Computed values

r²SCAN on HSE06 geometries run on 4H-SiC, substitutional titanium impurity at the silicon site, 4H polytype, charge -1, spin 1/2, on the quasi-cubic site of Si, about C1 symmetry, nucleus: Si with 4 C at 1.83 to 1.90 Å, 3.08 Å from the atom with the most spin, mean of 2 alike (remark: not fully relaxed; sensitive to the k-mesh) finished: net spin on the atom (in its Voronoi cell) = 0.009 electrons
HSE run on Si-I, divacancy (V2), charge -1, spin 1/2, about Cs symmetry, nucleus: Si with 4 Si at 2.36 to 2.37 Å, 3.9 Å from the atom with the most spin, mean of 2 alike (remark: the ground state is unsure; may not be the lowest state of this charge; may be spin-contaminated; not the lowest state that a search found) finished: net spin on the atom (in its Voronoi cell) = 0.030 electrons, net s spin on the atom (in its PAW sphere) = 0.003 electrons, net p spin on the atom (in its PAW sphere) = 0.011 electrons, net d spin on the atom (in its PAW sphere) = 0.001 electrons
PBEsol on HSE06 geometries run on monoclinic HfO2, pair made of an oxygen vacancy defect and a substitutional indium impurity at the hafnium site, charge -2, spin 1/2, on the O site with 3 Hf at a mean 2.08 Å, about C1 symmetry, nucleus: Hf with 7 O at 2.08 to 2.23 Å, 3.33 Å from the atom with the most spin finished: net spin on the atom (in its Voronoi cell) = 0.097 electrons
DD-PBE0 on HSE06 geometries run on alpha-quartz SiO2, pair made of a native oxygen interstitial and hydrogen at an interstitial site, charge 0, spin 1/2, about C1 symmetry, nucleus: Si with 4 O at 1.59 to 1.63 Å, 3.14 Å from the atom with the most spin finished: net spin on the atom (in its Voronoi cell) = 0.000 electrons
DD-PBE0 on HSE06 geometries run on β-Si3N4 in P63/m, interstitial H next to interstitial O, charge 0, spin 1/2, about C1 symmetry, nucleus: Si with 4 N at 1.71 to 1.75 Å, 2.94 Å from the atom with the most spin (remark: this charge is never the stable one) finished: net spin on the atom (in its Voronoi cell) = 0.002 electrons